Calculated properties

Within r²SCAN+SOC, Zr2BTe in P63/mmc is found to have a DOS near EF (about ±0.4 eV) of 0.417 states/eV per atom.

Within r2SCAN, a neutral vacancy on the Ga sublattice (next to 4 N) in InGa2N2As in Imm2 (periodic cell with 30 atoms) is found to have a DOS near EF (about ±0.4 eV) of 0.158 states/eV per atom.

ordered K0.5Na0.5HgBr3 (11-20) in R-3 (7.1 Å thick layer) was studied in PBEsol (remark: doubtful: the cells may differ in a second way, such as a distortion that only some of them made, so their differences needn't come from the stated change), where its γ_surf equals 0.07 J m⁻².

Within HSE06, HfPdSi2 in Pmc21 is found to have a calculated Eg of 0.00 eV.

Cd incorporated on the Ca sublattice (18-fold site) in Ca3Pt4Zn7 in P-1 (1 out of 6) was studied in PBEsol, where its DOS near EF (about ±0.4 eV) equals 0.382 states/eV per atom.

Within SevenNet-l3i5 (machine-learned potential), Ti4Pt5Zn in P4/mmm is found to have a lowest zone-center optical phonon frequency (negative if imaginary) of 32.65 cm-1.

Ti6CoS2 (10-10) in P-62m (11.6 Å thick layer) was studied in PBEsol, where its work function Φ equals 3.66 eV.

Within optB88-vdW, Hf2PdGe2 (100) in P4/mbm (6.5 Å thick layer) is found to have a work function Φ of 3.88 eV.

Cl incorporated on the Se sublattice (site 1 of 6) in TaMo3Se6Te2 in P3m1 (1 out of 18) was studied in HSE06 (remark: doubtful), where its net spin magnetisation per cell equals 3.519 μ_B.

A sheet of Sn3Ge2S5Se5 in Cm (2 layers) was studied in HSE06+D3(BJ) (remark: doubtful), where its electron affinity (EA) equals 5.20 eV.

Within r2SCAN, Pb incorporated on the In sublattice (4-fold site) in SrPt2In2 in P-1 (1 out of 12) is found to have a lattice parameter a of 4.607 angstrom, a b-axis length of 4.886 angstrom, a unit-cell edge length c of 10.50 angstrom, a ⟨dNN⟩ (dopant site, 4-fold coordination) of 2.792 angstrom and a relative variation of the volume per atom of 0.585 %.

Within LDA, Ti3AsSe3 (11-20) in P6_3/m (9.8 Å thick layer) is found to have a work function Φ of 4.55 eV.

ordered Zr0.5Ti0.5Zn2Al5 in P-1 was studied in LDA (remark: doubtful: it includes the strain energy of another functional's geometry), where its E_form equals -0.18 eV per atom.

Within r2SCAN, YbBr2 (110) in Pnnm (9.3 Å thick layer) (remark: 4f levels left out) is found to have an electron affinity (EA) of 2.66 eV.

Within MACE-MPA-0 (machine-learned potential), MnCoPt2Pd2Ni10 in I4/mmm is found to have a polycrystalline transverse sound velocity of 2.788 km s⁻¹ and a Debye temperature (elastic) of 401.7 K.

CeSF (001) in P4/nmm (13.8 Å thick layer) was studied in r2SCAN, where its γ_surf equals 0.55 J m⁻².